| Crystal | Space group | System | Functional | Remark | Substitution energy E_sub [eV] |
|---|---|---|---|---|---|
| CdHg3Se4 | #31 | P atom occupying a Se lattice site (site 1 of 3), 1 in 16 | MACE-MPA-0 (machine-learned potential) | - | 0.96 |
| Cs4KLiFe2F12 | R-3m | Pb substituting for Fe, 1 in 4 | HSE06 | doubtful: it includes the strain energy of another functional's geometry | 3.57 |